First-principles data

Crystal, Space group, Case, Functional, Result
CaCd3, Pm-3m, "wavelength: 532, thickness: 10", GGA-PBEsol, smallest eigenvalue of the plasma frequency tensor 7.47 eV; R at 532 nm 87 %; plasmonic quality factor −ε_1/ε_2 at 532 nm 3.62; lightness index L* 95; redness (a*) -1; CIELAB yellow-blue coordinate b* 6
beta-dipotassium ditelluride, P63/mmc, -, "r²SCAN+rVV10 with independent particles and HSE06's gap, at long wavelengths", independent-particle birefringence Δn in the long-wavelength limit 0.566; long-wavelength refractive index (IPA) 2.19